Simulation summary

PBEsol predicts that La$_2$ScRhZn$_2$ [I4/mmm] has an atomic volume of 21.8 Å³ per atom.
rVV10 predicts that W$_3$Se$_2$Te$_4$ [P$\bar{6}$m2] has an atomic volume of 25.5 Å³ per atom.
RPA@r²SCAN predicts that W$_4$AlB [I422] has a ΔE$_{mix}$ vs. I4/mcm W$_2$B and I4/mcm W$_2$Al of 115.3 meV per atom.
r²SCAN predicts that Ir$_3$In [I4/mmm] has a mass per unit volume of 18.65 g cm⁻³, a mean nearest-neighbor separation of 2.777 angstrom, a lattice parameter along the a axis of 3.993 angstrom, a lattice parameter c of 7.722 angstrom and a mean distance d$_{avg}$ of the 12 nearest atoms from the Ir site of 2.793 angstrom.
PBEsol predicts that AuBiW$_2$O$_8$ [P$\bar{1}$] has a G$_{Hill}$ of 39.92 GPa, an isotropic Young's modulus in the Voigt–Reuss–Hill (VRH) scheme of 104.9 GPa, an isotropic Poisson ratio (VRH) of 0.314, a longitudinal wave speed c$_L$ in a polycrystal of 4.045 km/s and a polycrystalline transverse sound velocity of 2.107 km/s.
PET-OMat-S (machine-learned potential) predicts that HfFeIrIn [F$\bar{4}$3m] has a heat of formation of -0.38 eV atom⁻¹.
PBEsol predicts that alpha-LiAlO2 [R-3m] has a theoretical band gap of 6.37 eV.
PBEsol predicts that Zn$_3$Ge$_5$ [R$\bar{3}$m] (remark: without LO-TO splitting) has an ω$_{max}$(Γ) of 200 cm-1.
TM predicts that HgIn$_4$Sb$_4$S [R3m] has a theoretical band gap of 0.00 eV.
r²SCAN+D3(BJ)-ATM predicts that Be$_2$CdZnO$_4$ [P3m1] (remark: doubtful) has a low-frequency dielectric constant of 12.0.
r²SCANh gives In$_2$MnSnS$_4$ [I$\bar{4}$2m] an atomic volume of 25.0 Å³ per atom.
vdW-DF-cx predicts that PtRhCuAl$_3$ [Pmm2] has a theoretical band gap of 0.00 eV.
r²SCAN gives RuGa$_2$ [Fddd] (+2.25% biaxial strain in the (001) plane) an atomic volume of 14.4 Å³ per atom.
vdW-DF2 predicts that Cs$_2$K$_2$Cd$_4$AsP$_3$ [Cm] (remark: doubtful: it includes the strain energy of another functional's geometry) has a heat of formation of -0.49 eV atom⁻¹.
r²SCAN predicts that GaAl$_3$SbAs$_3$ [R3m] (-3.6% uniaxial strain along [1-100]) has a softest optical mode frequency at q = 0 (negative if unstable) of 45.81 cm-1.
r²SCAN predicts that Li$_7$O$_2$I$_3$ [I4/mmm] has an atomic volume of 17.0 Å³ per atom.